- O (Cmme): r2SCAN+D3(BJ) (remark: doubtful) harmonic mean of the directional hole effective masses 1.783 m₀
- YGe3O6H3 (R3m), on the lattice of ScGe3O6H3: PBEsol (remark: doubtful) harmonic mean of the directional hole effective masses 2.288 m₀
- Ag1 Cd1 P1 S4 (I-4): r2SCAN+D3(BJ) harmonic mean of the directional hole effective masses 0.779 m₀
- Ba1 O6 Pb2 Ti1 (P4mm): r2SCAN harmonic mean of the directional hole effective masses 1.653 m₀
- Br4 C1 N2 S3 (Pna21): rVV10 (remark: doubtful) harmonic mean of the directional hole effective masses 2.630 m₀
- B2 CsBr, ε_biax = -1.6% in the (110) plane: EV93 (remark: doubtful) harmonic mean of the directional hole effective masses 1.505 m₀
- C1 Cu1 N1 S1 (P63mc): PBEsol+D3(BJ) harmonic mean of the directional hole effective masses 0.821 m₀
- Al1 Na1 O8 W2 (P-3m1): PBEsol (remark: doubtful) harmonic mean of the directional hole effective masses 2.323 m₀
- Al1 In1 Pt2 Ta2 (P-4m2): r2SCAN+rVV10 (remark: doubtful) harmonic mean of the directional hole effective masses 0.224 m₀
- Bi1 Li6 O8 Ta1 (Fmm2), -3% axial strain in the [010] direction: r2SCAN+SOC (remark: doubtful) harmonic mean of the directional hole effective masses 2.621 m₀
- ordered Sn0.2Ge0.8Te (Cm), +2% strain along [100], no Poisson relaxation: PBEsol harmonic mean of the directional hole effective masses 0.086 m₀, strain-induced change in total energy 2.049 meV atom⁻¹, uniaxial stress (tension positive) 1.197 GPa
- Pb2MgZnTe4 (Pm): WC harmonic mean of the directional hole effective masses 0.477 m₀
- As4 Mg2 Si1 Sn1 (I-4), under biaxial strain of +2% in the (100) plane, other dimensions fixed: GLLB-SC harmonic mean of the directional hole effective masses 0.282 m₀
- In2Ga4Te5Se (Cm): rev-vdW-DF2 harmonic mean of the directional hole effective masses 0.215 m₀
- Cu1 O7 S2 Ta1 (Cmcm): r2SCAN+D3(BJ) harmonic mean of the directional hole effective masses 5.756 m₀, median photon energy hν for optical transitions 7.350 eV
- C6H4N2O4 (P21/c): rVV10 (remark: doubtful) harmonic mean of the directional hole effective masses 4.003 m₀